triclinic Ca4AlTi3Si4O19F (P-1) | HSE06 hybrid DFT | theoretical band gap 4.76 eV
rhombohedral SrZrBi2 (R-3m) | r²SCAN+rVV10 | theoretical band gap 0.00 eV
cubic Fr2RbPbF6 (Fm-3m) | HSE06 hybrid DFT | theoretical band gap 1.43 eV
monoclinic C12H19Cl3O2 (P21) | HSE06 hybrid DFT | theoretical band gap 5.97 eV
triclinic PbFeBrCl4 (P-1) | r²SCAN+U+rVV10 | theoretical band gap 2.04 eV
CaBi2Se4 (Cmcm) | HSE06 hybrid DFT | theoretical band gap 1.30 eV
orthorhombic Cs2CoVSe4 (Fddd) | HSE06 hybrid DFT | theoretical band gap 1.05 eV
monoclinic Fe2Ti2O7 (C2/m) | HSE06 hybrid DFT | theoretical band gap 3.66 eV; vs observed: Fe2Ti2O7 (phase not stated): optical gap 2.5 eV
Na2BaSi2O6 (P21) | GW (G0W0@r²SCAN) | theoretical band gap 7.50 eV
C15H15N3OS (P-1) | HSE06 hybrid DFT | theoretical band gap 3.30 eV
tetragonal K2ZnGeTe4 (I-42m) | HSE06 hybrid DFT | theoretical band gap 1.01 eV
Zr2IBr5 (Amm2) | r²SCAN+rVV10 | theoretical band gap 0.27 eV
monoclinic AgAu3Ga (P21/m) | r2SCAN meta-GGA | theoretical band gap 0.00 eV
trigonal FrRb3Na2Bi2 (P3m1) | r²SCAN+rVV10 | theoretical band gap 0.24 eV
BaAgTeF (P4/nmm) | HSE06 hybrid DFT | theoretical band gap 2.52 eV
monoclinic Ga3O3N (Pm) | r2SCAN meta-GGA | theoretical band gap 1.60 eV
monoclinic AgTa4S8 (Pm) | r²SCAN+rVV10 | theoretical band gap 0.00 eV
rhombohedral YNi2SbO6 (R3) | HSE06 hybrid DFT | theoretical band gap 4.22 eV
FrAgGeO3 (C2/m) | HSE06 hybrid DFT | theoretical band gap 3.10 eV
orthorhombic InCrF5 (Immm) | HSE06 hybrid DFT | theoretical band gap 3.23 eV
trigonal Rb2CuRhBr6 (P-3m1) | HSE06 hybrid DFT | theoretical band gap 1.59 eV
cubic Tl2NiPdCl6 (Fm-3m) | HSE06 hybrid DFT | theoretical band gap 1.62 eV
tetragonal La2Ni3SnGe4 (P-4m2) | HSE06 hybrid DFT | theoretical band gap 0.00 eV
orthorhombic La4Ni13C4 (Cmmm) | r2SCAN meta-GGA | theoretical band gap 0.00 eV
ZnBe3Se4 (P-43m) | HSE06 hybrid DFT | theoretical band gap 3.56 eV
trigonal NaNi2S3 (P-3m1) | HSE06 hybrid DFT | theoretical band gap 0.97 eV
rhombohedral yttrium orthoferrite (R-3c) | r²SCAN+U | theoretical band gap 2.74 eV; vs observed: YFeO3 (Pnma): band gap 2.6 eV (n-type)
rhombohedral Na3CoCr3O8 (R-3m) | HSE06 hybrid DFT | theoretical band gap 2.12 eV
SrCa5P4 (C2/m) | HSE06 hybrid DFT | theoretical band gap 1.24 eV
monoclinic Na3HoSc2Se6 (C2/m) | HSE06 hybrid DFT (remark: 4f levels left out) | theoretical band gap 2.35 eV
rhombohedral K3Dy3PaS8 (R-3m) | HSE06 hybrid DFT (remark: 4f levels left out) | theoretical band gap 1.84 eV
monoclinic CH4LiO3P (P21/c) | HSE06 hybrid DFT | theoretical band gap 7.59 eV